Simulation summary

## the third transition state in the aqueous cleavage of the Si-O bond of Si(NH2)(OH)2-OSiH3 (a cluster model of silicon oxynitride) by HF, 3 further explicit waters, etchant at 1 mol/L, associative path; at this point: 3 H transfers
ωB97M-V/SMD//B3LYP-D4 results
Si-O Wiberg bond order (bond to the leaving group): 0.50
intrinsic atomic orbital charge on the central Si: 1.84 e
intrinsic atomic orbital charge on the leaving O: -0.98 e